Crystal; Space group; Theory; Result
Ge7Se6Te; C2/m; r²SCAN; shortest Se–neighbor distance in the first coordination shell 2.726 Å
Mg6SnZnSe8 (magnesium tin zinc selenide); C2/m, no. 12; GGA-PBE; "shortest Se–neighbor distance in the first coordination shell 2.717 Å; distance from selenium to the furthest atom in its first coordination sphere 2.918 Å"
ordered Cs0.5Rb0.5ScSe2; C2/m, no. 12; GGA-PBE; "shortest Se–neighbor distance in the first coordination shell 2.755 Å; distance from selenium to the furthest atom in its first coordination sphere 2.780 Å"
WMoSe2Te2; Pm; rev-vdW-DF2; "shortest Se–neighbor distance in the first coordination shell 2.538 Å; distance from selenium to the furthest atom in its first coordination sphere 2.672 Å"
CrPdOSe; Cm, no. 8; LDA; "shortest Se–neighbor distance in the first coordination shell 2.334 Å; distance from selenium to the furthest atom in its first coordination sphere 2.421 Å"
W3MoSe4Te3S; Pm; PBE+D3(BJ); "shortest Se–neighbor distance in the first coordination shell 2.526 Å; distance from selenium to the furthest atom in its first coordination sphere 2.549 Å"
ordered Sn0.5Ge0.5S0.25Se0.75; Pm, no. 6; rev-vdW-DF2; "shortest Se–neighbor distance in the first coordination shell 2.576 Å; distance from selenium to the furthest atom in its first coordination sphere 2.802 Å"
HfSn3S3Se5; Pm, no. 6; PBE+D3(BJ); "shortest Se–neighbor distance in the first coordination shell 2.676 Å; distance from selenium to the furthest atom in its first coordination sphere 2.756 Å"
HfZr3Se8; C2/m; GGA-PBE; "shortest Se–neighbor distance in the first coordination shell 2.663 Å; distance from selenium to the furthest atom in its first coordination sphere 3.009 Å"
WMo3S6Se2; Pm; r²SCAN+D3(BJ); "shortest Se–neighbor distance in the first coordination shell 2.521 Å; distance from selenium to the furthest atom in its first coordination sphere 2.528 Å"
Mo3VSe4Te4; Cm; r²SCAN+rVV10; "shortest Se–neighbor distance in the first coordination shell 2.494 Å; distance from selenium to the furthest atom in its first coordination sphere 2.542 Å"
ordered Mg0.5Cd0.5Se0.25Te0.75; Cm, no. 8; r²SCAN; "shortest Se–neighbor distance in the first coordination shell 2.637 Å; distance from selenium to the furthest atom in its first coordination sphere 2.702 Å"